a-GaZnO (Ga:Zn = 5:1), Ga atom (bonded to 4 O; 2.11 Å from the defect) at an O vacancy holding one H (charge +1; as H on metal; the missing O was bonded to 3 Ga; nearest metals Ga at 1.8 Å, Ga at 2.1 Å, Ga at 2.9 Å, Ga at 3.1 Å and Ga at 3.7 Å) | LAK on r²SCAN geometries (remark: such values missed their lab check; a learned potential made the glass; includes a lasting rearrangement of the glass) | quadrupole coupling C_Q of ⁷¹Ga 31.6 MHz
AlN, Ca dopant on an Al site paired with a Zn dopant on an Al site, charge -1, spin 1/2, about Cs symmetry, nucleus: Zn with 4 N at 1.99 to 2.03 Å, part of the defect, 2.03 Å from the atom with the most spin | DD-PBE0 on HSE06 geometries | quadrupole coupling eQVzz/h of ⁶⁷Zn 16.8 MHz | net spin on the atom (in its Voronoi cell) 0.013 electrons
nickel diffusing through bulk rhodium | r2SCAN (remark: this method missed its lab check) | migration barrier of the pair of substitutional Ni and a vacancy on Rh sites 1.63 eV
dissociation of adsorbed SiH2Cl2 into SiH2Cl* and Cl* on Si-terminated Mo3Si(110) bearing 3.0 CO per nm², in-plane cell area 1.35 nm² | rev-vdW-DF2 (remark: not checked against measurements; an adsorbed state may be short-lived; it may split as it lands) | reaction energy (each species adsorbed separately) -0.04 eV